BiCuO2 (P21/m) / HSE06 with spin-orbit coupling / valley splitting of the valence edge in HSE06 0.000 meV / share of Rashba's pattern in the conduction edge's spins in HSE06 0.00 % / share of Rashba's pattern in the valence edge's spins in HSE06 0.00 %
CaCl2N2Sr3 (Cm) / HSE06 with spin-orbit coupling / valley splitting of the valence edge in HSE06 0.000 meV / share of Rashba's pattern in the conduction edge's spins in HSE06 0.00 % / share of Rashba's pattern in the valence edge's spins in HSE06 0.00 %
CdN2Si (Pna21) / HSE06 with spin-orbit coupling / valley splitting of the valence edge in HSE06 0.000 meV / share of Rashba's pattern in the conduction edge's spins in HSE06 0.00 % / share of Rashba's pattern in the valence edge's spins in HSE06 0.00 %